DFT results

formula & space group & method & net moment [μB/atom] \\
\hline
O5RhSr3 & Pnma, no. 62 & r2SCAN & 0.0 \\